Calculated properties

Au2InGa2 (space group P63/mmc), r2SCAN-relaxed structure by DFT-PBEsol => areal ballistic conductance for transport normal to the (0001) plane 0.491 ×10¹⁵ S/m², areal ballistic conductance for transport normal to the (10-10) plane 0.682 ×10¹⁵ S/m², areal ballistic conductance for transport normal to the (11-20) plane 0.694 ×10¹⁵ S/m², areal ballistic conductance for transport normal to the (10-11) plane 0.672 ×10¹⁵ S/m²
Y6Pt13Ga4 (space group Im-3m), r2SCAN-relaxed structure by DFT (r2SCAN) => areal ballistic conductance for transport normal to the (001) plane 0.245 ×10¹⁵ S/m², areal ballistic conductance for transport normal to the (110) plane 0.248 ×10¹⁵ S/m², areal ballistic conductance for transport normal to the (111) plane 0.252 ×10¹⁵ S/m²
TiPt8 (space group I4/mmm) by DFT-PBEsol (remark: not checked against measurements) => areal ballistic conductance for transport normal to the (001) plane 1.06 ×10¹⁵ S/m², areal ballistic conductance for transport normal to the (100) plane 0.985 ×10¹⁵ S/m², areal ballistic conductance for transport normal to the (110) plane 0.979 ×10¹⁵ S/m², areal ballistic conductance for transport normal to the (101) plane 1.06 ×10¹⁵ S/m², areal ballistic conductance for transport normal to the (111) plane 1.05 ×10¹⁵ S/m², orientation-averaged ballistic conductance per unit area 1.02 ×10¹⁵ S/m²
Y2Pt (space group Pnma), geometry optimized at the r²SCAN level, axis convention b < a < c by hybrid DFT (HSE06) => areal ballistic conductance for transport normal to the (111) plane 0.371 ×10¹⁵ S/m²
HfSiTe (space group P4/nmm), r2SCAN-relaxed structure by DFT (r2SCAN) (remark: without dispersion, so weakly bound layers or chains may lie too far apart) => areal ballistic conductance for transport normal to the (001) plane 0.0613 ×10¹⁵ S/m², areal ballistic conductance for transport normal to the (100) plane 0.337 ×10¹⁵ S/m², areal ballistic conductance for transport normal to the (110) plane 0.318 ×10¹⁵ S/m², areal ballistic conductance for transport normal to the (101) plane 0.319 ×10¹⁵ S/m², areal ballistic conductance for transport normal to the (111) plane 0.309 ×10¹⁵ S/m²
CsCl-type LiAg (space group Pm-3m) by TASK (remark: not checked against measurements) => areal ballistic conductance for transport normal to the (001) plane 0.738 ×10¹⁵ S/m², areal ballistic conductance for transport normal to the (110) plane 0.718 ×10¹⁵ S/m², areal ballistic conductance for transport normal to the (111) plane 0.768 ×10¹⁵ S/m², orientation-averaged ballistic conductance per unit area 0.740 ×10¹⁵ S/m²
Sc2Pt (space group Pnma), geometry optimized at the r²SCAN level, axis convention b < a < c by DFT-PBEsol => areal ballistic conductance for transport normal to the (001) plane 0.371 ×10¹⁵ S/m², areal ballistic conductance for transport normal to the (100) plane 0.266 ×10¹⁵ S/m², areal ballistic conductance for transport normal to the (010) plane 0.436 ×10¹⁵ S/m², areal ballistic conductance for transport normal to the (110) plane 0.394 ×10¹⁵ S/m², areal ballistic conductance for transport normal to the (101) plane 0.314 ×10¹⁵ S/m², areal ballistic conductance for transport normal to the (011) plane 0.418 ×10¹⁵ S/m²
La5Cu4P4O4Cl2 (space group I4/mmm), r2SCAN structure by r2SCAN+SOC => areal ballistic conductance for transport normal to the (001) plane 0.00180 ×10¹⁵ S/m², areal ballistic conductance for transport normal to the (100) plane 0.189 ×10¹⁵ S/m², areal ballistic conductance for transport normal to the (110) plane 0.164 ×10¹⁵ S/m², areal ballistic conductance for transport normal to the (101) plane 0.188 ×10¹⁵ S/m², areal ballistic conductance for transport normal to the (111) plane 0.164 ×10¹⁵ S/m²
Li2PtGa (space group F-43m), r2SCAN-relaxed structure by hybrid DFT (HSE06) => areal ballistic conductance for transport normal to the (001) plane 0.915 ×10¹⁵ S/m², areal ballistic conductance for transport normal to the (110) plane 0.867 ×10¹⁵ S/m², areal ballistic conductance for transport normal to the (111) plane 0.866 ×10¹⁵ S/m²
TiRhSi (space group Pnma), geometry optimized at the r²SCAN level, axis convention b < a < c by r2SCAN+SOC => areal ballistic conductance for transport normal to the (111) plane 0.474 ×10¹⁵ S/m²
Lu3Pd4 (space group R-3), r2SCAN structure by r2SCAN+SOC => areal ballistic conductance for transport normal to the (0001) plane 0.328 ×10¹⁵ S/m², areal ballistic conductance for transport normal to the (10-10) plane 0.331 ×10¹⁵ S/m², areal ballistic conductance for transport normal to the (11-20) plane 0.336 ×10¹⁵ S/m², areal ballistic conductance for transport normal to the (10-11) plane 0.331 ×10¹⁵ S/m²
Pt5SiSb (space group P4/mmm), r2SCAN-relaxed structure by hybrid DFT (HSE06) => areal ballistic conductance for transport normal to the (001) plane 0.543 ×10¹⁵ S/m², areal ballistic conductance for transport normal to the (100) plane 0.362 ×10¹⁵ S/m², areal ballistic conductance for transport normal to the (110) plane 0.408 ×10¹⁵ S/m², areal ballistic conductance for transport normal to the (101) plane 0.427 ×10¹⁵ S/m², areal ballistic conductance for transport normal to the (111) plane 0.416 ×10¹⁵ S/m²